Computed values

At the HSE06 on r2SCAN geometries level, an O atom (bonded to 1 In, 1 Ga and 1 Zn; 2.68 Å from the defect) at interstitial H (charge -1; as a hydroxyl; nearest metals Zn at 2.4 Å, In at 2.7 Å, Zn at 2.8 Å, In at 2.9 Å and In at 2.9 Å) in amorphous InGaZnO4 of low density (5.24 g/cm³) (remark: such values missed their lab check; a learned potential made the glass; it may ionize in a larger cell; metals trap two of the electrons, and in HSE06 such forms are almost never as stable as charge +1) shows a ¹⁷O NMR quadrupolar coupling parameter C_Q of 5.03 MHz.